Calculated properties

r2SCAN meta-GGA predicts that CaMgSn [P-62m] has a rms displacement along one axis at 0 K (Ca) of 0.054 Å, a rms displacement along one axis at 0 K (Mg) of 0.062 Å and a rms displacement along one axis at 0 K (Sn) of 0.039 Å.

r2SCAN+SOC predicts that electron carriers in AgInSSe [I212121] (remark: The undoped crystal's own electrons and holes change the coefficient by 10 μV/K or more up to 10¹⁸ per cm³ at 900 K, and the second set's often at heavier doping and lower temperature too. Those values hang on the gap, and on giving electrons and holes the same relaxation time. r2SCAN usually makes a gap too narrow. HSE06 gives these bands a gap of 1.23 eV) has a Seebeck coefficient at 900 K (doping 1e+18 per cm³) of -319 μV/K, a Seebeck coefficient at 900 K (doping 1e+19 per cm³) of -185 μV/K and a Seebeck coefficient at 900 K (doping 1e+20 per cm³) of -69 μV/K.

r2SCAN meta-GGA predicts that Ni3Sn [P63/mmc] has a rms displacement along one axis at 0 K (Ni) of 0.042 Å and a rms displacement along one axis at 0 K (Sn) of 0.033 Å.

r2SCAN meta-GGA predicts that CuKNpS3 [Cmcm] (for T = 300 K) has a lattice thermal conductivity of 2.9 W/(m K), an isotopically pure lattice thermal conductivity of 2.9 W/(m K), a lattice thermal conductivity in 100 nm grains of 2.0 W/(m K), a lattice thermal diffusivity of 1.8 mm²/s, an isochoric heat capacity of 1.63 MJ/(m³ K) and a heat capacity weighted anharmonic linewidth percent of frequency of 2.8.